{"formula": "indium at the Σ5 (210)[001] symmetric tilt grain boundary in fcc rhodium", "case": "substituting for Rh 1.2 Å from the boundary plane, one solute atom per 0.81 nm²", "xc": "r2SCAN", "remark": "this method missed its lab check", "segregation energy relative to a substitutional site in bulk Rh (negative = favorable segregation) [eV]": -0.29}
{"formula": "amorphous Ga-Zn mixed oxide with a molar Ga-to-Zn ratio of 1:1", "case": "O atom (bonded to 1 Ga and 2 Zn; 3.27 Å from the defect) at interstitial H (charge -1; as a hydroxyl; nearest metals Ga at 2.4 Å, Zn at 2.5 Å, Zn at 2.5 Å, Ga at 2.8 Å and Ga at 3.0 Å)", "xc": "HSE06 on r²SCAN geometries", "remark": "such values missed their lab check; a learned potential made the glass; metals trap two of the electrons; the sign means little, as η is near 1", "¹⁷O quadrupole coupling constant (C_Q) [MHz]": -4.32}
{"formula": "beta-silicon nitride", "case": "hafnium–oxygen defect pair (Hf_Si–Oᵢ), charge -1, spin 1/2, about C1 symmetry, nucleus: N with 2 Si at 1.70 to 1.78 Å and 1 Hf at 2.08 Å, 2.06 Å from the atom with the most spin", "xc": "HSE06", "remark": "this charge is never the stable one", "a_iso(¹⁴N) [MHz]": 14.8, "¹⁴N dipolar HFCC A_dip (A∥ = A_iso + 2A_dip) [MHz]": 25.7, "¹⁴N quadrupole coupling constant e²qQ/h [MHz]": 1.88, "ηQ": 0.79, "spin density integrated over the atom's Voronoi cell [electrons]": 0.466, "l = 0 projected spin population in the atom's PAW sphere [electrons]": 0.012}
{"formula": "Ru2Al3", "sg": "I4/mmm", "case": "P migration by the interstitial mechanism", "xc": "r²SCAN+rVV10 on rescaled r²SCAN geometries", "remark": "not checked against measurements", "classical energy barrier to three-dimensional migration (no ZPE) [eV]": 2.42, "migration energy Em for three-dimensional diffusion including r2SCAN ZPE [eV]": 2.40}